Simulation summary

At the GGA-PBEsol level, monoclinic PbTiP2O8 (space group C2/m) (remark: doubtful) shows a m_e* of 1.97 m0.

At the mBEEF level, Rb2NaFeBr6 (space group Fm-3m) (on the lattice of Cs2NaFeBr6) (remark: doubtful) shows a m_e* of 4.31 m0.

At the SCAN+rVV10 level, triclinic C14H12F12I2N2 (space group P-1) (external pressure of 6 GPa) (remark: doubtful) shows a m_e* of 4.71 m0.

According to SCAN+rVV10, B6As5Sb (space group Cm) (+1% biaxial strain in the (001) plane) has a m_e* of 0.29 m0.

According to GLLB-SC, cubic NaAg2AlF6 (space group Fm-3m) (external pressure of 4.5 GPa) has a m_e* of 0.54 m0.

At the mBJ level, CaAg2SnSe4 (space group I-42m) shows a m_e* of 0.33 m0.

At the r²SCAN level, RbGaAsH (space group P63mc) shows a m_e* of 0.10 m0.

According to PBEsol+D3, tetragonal MgHgGe2P4 (space group I-4) (+1.2% uniaxial strain parallel to [001]) has a m_e* of 0.11 m0.

At the LDA level, In2AlTeSe2 (space group Cm) (-3% biaxial strain in the (001) plane) shows a m_e* of 0.15 m0.

According to AM05, orthorhombic BaCaCdP2 (space group Cmc2_1) (in the BaCaZnP2 lattice) has a m_e* of 0.36 m0.

According to r²SCAN, rhombohedral PtNi3O6 (space group R3) (remark: not the ground state) has a m_e* of 0.86 m0.

At the r2SCAN+rVV10 level, CuAu-ordered CuGaS2 shows a m_e* of 0.17 m0. In the lab, CuGaS2 (I-42d) shows an electron mass of 0.13 m_e (phase-shift-difference).

At the mTASK level, rhombohedral CH6BF4N3 (space group R3m) (external pressure of 1 GPa) shows a m_e* of 3.08 m0.

According to HISS+SOC, CsRbNiC2 (space group P-6m2) has a m_e* of 0.44 m0.

According to r²SCAN, rhombohedral Y3ScO6 (space group R-3) (ε_biax = +2.25% in the (10-10) plane) has a m_e* of 0.57 m0.

According to PBEsol+D3(BJ)+SOC, Ca2AsI (space group P3m1) (+2.25% shear strain between [0001] and [1-100]) (remark: doubtful) has a m_e* of 0.75 m0.

According to r²SCAN, monoclinic Y2O3 (space group C2/m) (+3% biaxial strain in the (010) plane) has a m_e* of 1.12 m0.

According to TPSS, trigonal HfGeSi2O8 (space group P3) (ε_biax = +1.6% in the (0001) plane) has a m_e* of 0.68 m0.

At the LDA level, trigonal Zr3Br2Cl4 (space group P3m1) shows a m_e* of 0.67 m0.

According to r²SCAN, CsCl-type SrTe (space group Pm-3m) (external pressure of 1 GPa) has a m_e* of 0.37 m0.

At the TASK level, orthorhombic MgHgZn3Se5 (space group Imm2) shows a m_e* of 0.19 m0.

At the r2SCAN+D3(BJ)-ATM level, monoclinic C10H8I2N2Pt (space group C2/c) (external pressure of 1 GPa) (remark: doubtful) shows a m_e* of 2.60 m0.

According to r2SCAN+D3(BJ), monoclinic XeC2O4F2 (space group C2/m) (ε_biax = -3% in the (100) plane) has a m_e* of 2.20 m0.

At the TM level, AgBiTe2 (space group I-42d) shows a m_e* of 0.57 m0.

According to r²SCAN, ilmenite-type CaSnO3 (-4.5% biaxial (0001) strain at constant perpendicular cell length) has a m_e* of 0.41 m0.

At the MS0 level, monoclinic CaV2O6 (space group C2/m) (remark: doubtful) shows a m_e* of 7.00 m0.

According to GGA-PBEsol, monoclinic Cd4SnSiO8 (space group P2/m) (external pressure of 1.5 GPa) has a m_e* of 0.16 m0.

At the HSE level, tetragonal In2BAl2P5 (space group I-4m2) shows a m_e* of 0.42 m0.

At the LDA level, C16H12N8Se2 (space group P-1) (at 1.5 GPa) (remark: doubtful) shows a m_e* of 5.38 m0.

According to GGA-PBEsol, trigonal PbCd2SeTe2 (space group P3m1) (external pressure of 0.5 GPa) has a m_e* of 0.18 m0.

At the optB86b-vdW level, C16H22Br6F2P2Sn (space group P-1) shows a m_e* of 1.56 m0.

According to LDA, tetragonal WO3 (space group P4/nmm) (+6.75% [100]/[001] shear strain) (remark: doubtful) has a m_e* of 0.22 m0. Experiment gives unstrained WO3 (P21/c) an electron mass of 0.9 m_e (298 K, approximate value).